HSE03 run on PdV4 (Fmmm) finished: average DOS within approximately ±0.2 eV of the Fermi level = 0.806 states/eV per atom